Simulation summary

GGA-PBEsol gives YScGa$_{2}$O$_{6}$ (space group R3) (at the lattice parameters of YScAl$_{2}$O$_{6}$) an average distance from each atom to its closest neighbor of 1.973 Å and an average distance from the Ga site to its 6 nearest neighbors of 1.993 Å.